With r2SCAN, we obtain for Ba2TiSnO6 (210) (Fm-3m) (remark: may be polar) a surface energy γ of 1.48 J m⁻².
Calculations on the (100) surface of ThS (Fm-3m) with r2SCAN yield a surface energy γ of 0.95 J m⁻².
Calculations on the (001) surface of Li6In3Sn (P21/m) with r2SCAN yield a surface energy γ of 0.51 J m⁻².
With r2SCAN, we obtain for Ba4P2O (010) (P21/c) a surface energy γ of 0.49 J m⁻².
Calculations on clathrate-I Ba4Au3Si20 (111) with r2SCAN yield a surface energy γ of 0.87 J m⁻².
Calculations on Ti3SnO8 (100) (Cmmm) with r2SCAN yield a surface energy γ of 0.70 J m⁻².
Calculations on Hf3Ti2Al3 (01-15) (R-3m) with r2SCAN yield a surface energy γ of 1.93 J m⁻².
Calculations on Y12Ni6Cd (211) (Im-3) with r2SCAN yield a surface energy γ of 1.17 J m⁻².
With r2SCAN, we obtain for Cd6PdO8 (111) (Fm-3m) (remark: may be polar) a surface energy γ of 1.44 J m⁻².
With r2SCAN+rVV10, we obtain for C2F6 (11-1) (C2/m) a surface energy γ of 0.10 J m⁻².
With r2SCAN, we obtain for the (101) surface of löllingite (FeAs2) (without spin polarization) a surface energy γ of 1.39 J m⁻².
With r2SCAN, we obtain for the (100) surface of Cu3VS4 (P-43m) (remark: may be polar) a surface energy γ of 0.72 J m⁻².
With r2SCAN+rVV10, we obtain for Ba6Bi3O (111) (Cmc21) a surface energy γ of 0.43 J m⁻².
With r2SCAN, we obtain for YPt2Zn4 (110) (P42/mnm) a surface energy γ of 1.19 J m⁻².
Calculations on Ga3SiCN3 (10-10) (P3m1) with r2SCAN (remark: may be polar) yield a surface energy γ of 2.11 J m⁻².
With r2SCAN+rVV10, we obtain for the (01-18) surface of SrSn3Te4 (R-3m) a surface energy γ of 0.32 J m⁻².
With PBEsol, we obtain for Ge5Te6 (01-18) (R-3m) a surface energy γ of 0.33 J m⁻².
With r2SCAN, we obtain for DyAuIn (30-32) (P-62m) a surface energy γ of 1.16 J m⁻².
With r2SCAN, we obtain for the (01-12) surface of Ca3Lu4O9 (R3) a surface energy γ of 1.23 J m⁻².
Calculations on Ca3CdO4 (210) (Pm-3m) with r2SCAN yield a surface energy γ of 1.24 J m⁻².
Calculations on Mg2Ge2AsP3 (201) (C2) with r2SCAN yield a surface energy γ of 0.84 J m⁻².
With r2SCAN, we obtain for Ta6O (131) (C2/m) a surface energy γ of 2.56 J m⁻².
With r2SCAN+rVV10, we obtain for the (10-2) surface of Sb3AsTe6 (P21/m) a surface energy γ of 0.18 J m⁻².
With r2SCAN+rVV10, we obtain for In3SbSe6 (001) (C2/m) a surface energy γ of 0.14 J m⁻².